DFT results

Compound & Symmetry & System & Method & Work function Φ [eV] \\
\hline
orthorhombic RhTa & Pmma & (100) surface plane, 20.4 Å slab & HSE06 & 4.47 \\
tetragonal BiAgMg & P4/nmm & (001) surface plane, 13.7 Å slab & HSE06 & 3.82 \\